compound	system	method	C-O distance in the transition state (breaking bond) [Å]	magnitude of the transition state's imaginary frequency (rigid slab) [cm-1]	net Bader charge on the adsorbate in the transition state [e]	zero-point correction to the forward barrier [eV]
surface step CH2OH* → CH2* + OH* on molybdenum/silicon-terminated tetragonal MoSi2(110)	-	rev-vdW-DF2	1.95	370	-0.82	-0.10
CH3OH(ads) → CH3(ads) + OH(ads) on EtCp-precovered Mo(110) (2.3 (EtCp) per nm²)	surface cell area 1.75 nm²	rev-vdW-DF2	2.02	335	-0.46	-0.12